Computed values

With r²SCAN+D3(BJ)-ATM, we obtain for PdLi2F3Cl [Amm2, orthorhombic] (remark: doubtful) a mean high-frequency relative permittivity of 3.340 and a directionally averaged long-wavelength refractive index of 1.827.

Calculations on Ta2O5 [Cmmm] (+1.6% biaxial strain in the (010) plane) with r²SCAN yield a mean high-frequency relative permittivity of 4.981 and a directionally averaged long-wavelength refractive index of 2.232. Measurements on unstrained Ta2O5 (phase not stated) find an electronic permittivity of 4.84 (from refractive index squared) and a refractive index of 2.27 (at 488 nm).

With r²SCAN, we obtain for SnSr4Te5 [I4/mmm, tetragonal] (remark: doubtful) a mean high-frequency relative permittivity of 9.030 and a directionally averaged long-wavelength refractive index of 3.005.

With PBEsol, we obtain for H8PNF2 [F-43m, cubic] a mean high-frequency relative permittivity of 2.951, a directionally averaged long-wavelength refractive index of 1.718 and a signed birefringence (n_ε − n_ω) of 0.000.

Calculations on Cd3Be2STe4 [Imm2, orthorhombic] (4 GPa) with PBEsol (remark: doubtful) yield a mean high-frequency relative permittivity of 8.339 and a directionally averaged long-wavelength refractive index of 2.888.

With PBEsol, we obtain for RhYF6 [R-3, rhombohedral] a mean high-frequency relative permittivity of 2.665 and a directionally averaged long-wavelength refractive index of 1.633.

Calculations on SbNO [P32] with r²SCAN+D3(BJ) yield a mean high-frequency relative permittivity of 4.615 and a directionally averaged long-wavelength refractive index of 2.148.

Calculations on TaNa3SSe3 [R3m, rhombohedral] with PBEsol yield a mean high-frequency relative permittivity of 2.484, a directionally averaged long-wavelength refractive index of 1.576 and a signed birefringence (n_ε − n_ω) of -0.020.

Calculations on BaC2N2S2 [C2/c, monoclinic] with PBEsol yield a mean high-frequency relative permittivity of 3.440 and a directionally averaged long-wavelength refractive index of 1.855.

With r²SCAN+D3(BJ)-ATM, we obtain for HfGa2MgO6 [R3, rhombohedral] a mean high-frequency relative permittivity of 3.936, a directionally averaged long-wavelength refractive index of 1.984 and a signed birefringence (n_ε − n_ω) of -0.044.

With PBEsol+D4, we obtain for Ga2NP [P-4m2, tetragonal] (remark: doubtful) a mean high-frequency relative permittivity of 9.550 and a directionally averaged long-wavelength refractive index of 3.090.

Calculations on CsPbTlCl6 [P312] (-1% biaxial strain in the (11-20) plane) with PBEsol yield a mean high-frequency relative permittivity of 3.090 and a directionally averaged long-wavelength refractive index of 1.758.

Calculations on 8H-ZnS [P63mc] (+1.6% biaxial strain in the (11-20) plane) with r²SCAN+D4 yield a mean high-frequency relative permittivity of 5.426 and a directionally averaged long-wavelength refractive index of 2.329. In the lab, unstrained ZnS (phase not stated) shows an electronic permittivity of 5.1 and a refractive index of 2.356 (298 K).

With r²SCAN, we obtain for MgRbH2F [P4/mmm, tetragonal] a mean high-frequency relative permittivity of 2.859, a directionally averaged long-wavelength refractive index of 1.691 and a signed birefringence (n_ε − n_ω) of -0.079.

With r²SCAN+D3(BJ)-ATM, we obtain for ordered Hg0.25Zn0.75Se0.25Te0.75 [Pmm2, orthorhombic] (remark: doubtful) a mean high-frequency relative permittivity of 8.672 and a directionally averaged long-wavelength refractive index of 2.945.

Calculations on ordered Mg0.25Zn0.75Se [P-43m, cubic] with r²SCAN yield a mean high-frequency relative permittivity of 5.787, a directionally averaged long-wavelength refractive index of 2.406 and a signed birefringence (n_ε − n_ω) of 0.000.

Calculations on PdRb2O2 [Immm, orthorhombic] with r²SCAN yield a mean high-frequency relative permittivity of 4.249 and a directionally averaged long-wavelength refractive index of 2.061.

With PBEsol, we obtain for Bi4O7 [P-1, triclinic] (under biaxial strain of -1.5% in the (100) plane) (remark: doubtful) a mean high-frequency relative permittivity of 7.251 and a directionally averaged long-wavelength refractive index of 2.693.

With PBEsol, we obtain for ordered Mg0.25Zn0.75Se0.5S0.25Te0.25 [Pm, monoclinic] (remark: doubtful) a mean high-frequency relative permittivity of 6.841 and a directionally averaged long-wavelength refractive index of 2.615.

With PBEsol, we obtain for BiAgOSe [P4/nmm, tetragonal] (remark: doubtful) a mean high-frequency relative permittivity of 13.83 and a directionally averaged long-wavelength refractive index of 3.719.

Calculations on ScSr2O3H [I4mm, tetragonal] with r²SCAN+D3(BJ) yield a mean high-frequency relative permittivity of 3.773, a directionally averaged long-wavelength refractive index of 1.942 and a signed birefringence (n_ε − n_ω) of -0.014.

Calculations on ScAl4P3Se3 [Pmm2] with r²SCAN+D3(BJ)-ATM (remark: doubtful) yield a mean high-frequency relative permittivity of 6.599 and a directionally averaged long-wavelength refractive index of 2.569.

Calculations on Fr3HBr2 [P-3m1, trigonal] with r²SCAN+D3(BJ)-ATM yield a mean high-frequency relative permittivity of 2.685, a directionally averaged long-wavelength refractive index of 1.639 and a signed birefringence (n_ε − n_ω) of 0.008.

With LDA, we obtain for RhNaSe2 [R-3m, rhombohedral] (using the NaRhS2 cell parameters) (remark: doubtful) a mean high-frequency relative permittivity of 15.48 and a directionally averaged long-wavelength refractive index of 3.935.

With AK13, we obtain for ordered MgGe0.5Si0.5N2 [I-4, tetragonal] a mean high-frequency relative permittivity of 4.147, a directionally averaged long-wavelength refractive index of 2.036 and a signed birefringence (n_ε − n_ω) of 0.080.

Calculations on LiSb3O4I2 [Amm2, orthorhombic] with AK13 yield a mean high-frequency relative permittivity of 6.108 and a directionally averaged long-wavelength refractive index of 2.471.

Calculations on ZnC4H4Se3S [P1, triclinic] with r²SCAN yield a mean high-frequency relative permittivity of 3.900 and a directionally averaged long-wavelength refractive index of 1.975.

Calculations on Cu2PbO2 [I41/amd, tetragonal] with PBEsol (remark: doubtful) yield a mean high-frequency relative permittivity of 10.13 and a directionally averaged long-wavelength refractive index of 3.182.

Calculations on Mg3HfZr2N6 [C2/m] with r²SCAN+D3(BJ)-ATM yield a mean high-frequency relative permittivity of 7.527 and a directionally averaged long-wavelength refractive index of 2.744.

With r²SCAN, we obtain for strontium tin oxide [R-3c, rhombohedral] a mean high-frequency relative permittivity of 3.964 and a directionally averaged long-wavelength refractive index of 1.991.

With r²SCAN+D3(BJ)-ATM, we obtain for CuCNS [P63mc] (+1% biaxial strain in the (10-10) plane, other dimensions held) a mean high-frequency relative permittivity of 4.521 and a directionally averaged long-wavelength refractive index of 2.126.

Calculations on HgGaAlTe4 [I-4] with r²SCAN yield a mean high-frequency relative permittivity of 8.857 and a directionally averaged long-wavelength refractive index of 2.976.